{"compound": "HfMoGe4", "space_group": "C2/m", "method": "rev-vdW-DF2", "theoretical band gap [eV]": 0.00}
{"compound": "orthorhombic FrK3Br4", "space_group": "Cmmm, orthorhombic", "method": "r²SCAN+SOC", "theoretical band gap [eV]": 4.51}
{"compound": "cubic Pd2In", "space_group": "Fd-3m, cubic", "method": "PBEsol", "theoretical band gap [eV]": 0.00}
{"compound": "tetragonal HfRu2In", "space_group": "P4/mmm, tetragonal", "method": "HSE06", "theoretical band gap [eV]": 0.00}
{"compound": "tetragonal LiLa2AuO2S2", "space_group": "P-4m2, tetragonal", "method": "HISS+SOC", "theoretical band gap [eV]": 2.75}
{"compound": "delta-Pd2Al3", "space_group": "P-3m1, trigonal", "system": "-1% biaxial strain parallel to (11-20)", "method": "HSE06", "theoretical band gap [eV]": 0.00}
{"compound": "triclinic SrAl2Ga2S7", "space_group": "P-1, triclinic", "method": "HSE06", "theoretical band gap [eV]": 3.30}
{"compound": "CsBaGaCl6", "space_group": "P312", "method": "MS-B86bl", "theoretical band gap [eV]": 3.99}